Calculated properties

| compound | space group | case | lab value | method | remark | result |
|---|---|---|---|---|---|---|
| GeSi2O6 | C2 | +1% biaxial strain in the (001) plane | - | rigid-ion Morse (force field) | - | volume 14.0 Å3/atom |
| ordered Cd0.75Zn0.25Se | P3m1 | shear strain of +4.5% between the [11-20] and [1-100] directions | - | HSE06@PBE | - | calculated E_g (direct) 1.268 eV |
| HfTaSSe3 | P3m1 | - | - | PET-OMat-S (machine-learned potential) | doubtful: it includes the strain energy of another functional's geometry | E_f -1.09 eV per atom |
| ordered Ge1.5Si1.5N4 | P31c | biaxially strained by +3% in the (0001) plane | - | DFT (r2SCAN) | doubtful | hole effective mass (harmonic mean over directions) 1.278 m0; strain-induced change in total energy 26.76 meV/atom |
| ordered Mg0.5Zn0.5Se | R-3m | - | - | DFT (PBE) | - | lowest Γ-point phonon frequency excluding acoustic modes (imaginary reported as negative) 39.06 cm-1 |
| Cu2InScO4 | P-3m1 | - | - | hybrid DFT (HSE06) | - | calculated bandgap energy 1.99 eV |
| TaAsCl | P-6m2 | P-6m2 order with 0% unlike pairs | - | DFT (PBE) | doubtful: it includes the strain energy of another functional's geometry | energy measured from that of the P-6m2 ordering with an unlike-pair fraction of 33% -51.19 meV/atom |
| moissanite-6H (SiC) | - | biaxially strained by -1% in the (0001) plane | unstrained SiC (6H, P63mc): electron mass 0.61 m_e | DFT (PBEsol) | - | m_e* 0.62 m0 |
| Lu6Cr6Mn17 | Fm-3m | - | - | DFT (PBE) | - | net magnetization 0.55 μB per atom |
| Sr2SnTiO6 | Fm-3m | +1.2% uniaxial strain along [110] | - | PET-OMAD-S+D3(BJ) (machine-learned potential) | - | strain-induced change in total energy 1.366 meV/atom; uniaxial tensile stress (negative in compression) 2.940 GPa |
| MoSiC2 | P3m1 | biaxially strained by +4.5% in the (11-20) plane | - | DFT (LDA) | - | density of states within about 0.4 eV of the Fermi energy 0.465 states/eV per atom |
| CdHgAsBr | R3m | -2.4% uniaxial strain along [0001] | - | HSEsol | - | calculated bandgap energy 0.00 eV |
| WRe2S3Se3 | - | sheet, -2% biaxial strain in its plane | - | DFT (PBE) | - | calculated bandgap energy 0.17 eV |
| Rb3MnGe2O7 | C2/c | - | - | PBE+U | - | net magnetization 0.31 μB per atom |
| NiZnN2Cl2 | Amm2 | at a pressure of 4 GPa | - | rev-vdW-DF2 | - | maximum first-shell Cl–neighbour separation r_max 2.291 Å; ΔV/V -6.943 % |
| Cs2SiCl2F4 | I4/mmm | biaxially strained by -0.5% in the (110) plane | - | DFT (r2SCAN) | - | volume 22.3 Å3/atom |
| KLaTiNbO6 | F-43m | - | - | DFT (PBE) | - | density of states within about 0.2 eV of the Fermi energy 0.197 states/eV per atom |
| Sm4ScCo5Ge5 | R3m | - | - | DFT (PBE) | 4f levels left out | calculated k-mesh bandgap (can be wider than the actual bandgap, values under 0.1 eV given as 0) 0.00 eV |
| KLaTi2O6 | Fm-3m | - | - | MACE-MPA-0 (machine-learned potential) | - | volume 12.1 Å3/atom |
| HfZrGeO6 | P3m1 | - | - | DFT (PBE) | - | volume 10.5 Å3/atom |
| TiCrC2 | P4/mmm | - | - | DFT (LDA) | doubtful | E_f -0.35 eV per atom |
| TaV3C4 | Cmmm | - | - | PET-OMAD-S (machine-learned potential) | - | compression modulus 286 GPa |
| TaNbWC3 | Imm2 | - | - | DFT (PBEsol) | - | density of states within about 0.2 eV of the Fermi energy 0.396 states/eV per atom |
| Ge4Te3Se | Pm-3m | - | - | SevenNet-0 (machine-learned potential) | - | longitudinal wave velocity of the polycrystalline aggregate 4.293 km s⁻¹; transverse acoustic velocity v_T in polycrystalline form 2.467 km s⁻¹; Debye temperature from elastic constants 274.7 K |
| wurtzite GaP | P6_3mc | biaxially strained by +4.5% in the (11-20) plane | - | PET-MAD-S 1.6 (machine-learned potential) | - | strain-induced change in total energy 42.69 meV/atom; average in-plane stress (σ_xx + σ_yy)/2 (tensile > 0) 7.102 GPa |
| VTiCN | R3m | uniaxial strain ∥ [0001]: -0.5% | - | DFT (PBE) | - | density of states within about 0.2 eV of the Fermi energy 0.402 states/eV per atom; ⟨v_F⟩ 4.507 10⁵ m/s |
| 4Hb-TaS2 | P63/mmc | - | TaS2 (phase not stated): formation enthalpy -354 kJ/mol (298.15 K) | DFT (PBEsol) | doubtful: it includes the strain energy of another functional's geometry | E_f -1.13 eV per atom |
| Ti3Nb3Al2C4 | P3m1 | - | - | DFT (r2SCAN) | - | D_calc 5.546 g/cm^3; average nearest-neighbour interatomic distance 2.261 Å; unit-cell parameter a 3.110 Å; cell length c 18.75 Å; Nb-site bond distance averaged over the first neighbor shell 2.199 Å |
| InGa2P3 | P3m1 | - | - | DFT (PBEsol) | - | elastic modulus C33 158.3 GPa; elastic modulus C44 38.38 GPa; Poisson's ratio (Voigt–Reuss–Hill average) 0.261; theoretical Vickers hardness (H_v, empirical model) 6.586 GPa; longitudinal wave velocity of the polycrystalline aggregate 5.533 km s⁻¹; transverse acoustic velocity v_T in polycrystalline form 3.147 km s⁻¹ |
| MgZn2SeTe2 | Imm2 | biaxially strained by -2.4% in the (001) plane | - | PET-OMat-S+D3(BJ) (machine-learned potential) | - | volume 27.1 Å3/atom |
| ScPb2SbO6 | Fm-3m | - | - | SevenNet-0 (machine-learned potential) | - | volume 13.7 Å3/atom |
| TiTaNb2Co4 | Amm2 | +1.6% uniaxial strain along [001] | - | DFT (PBEsol) | - | volume 13.4 Å3/atom |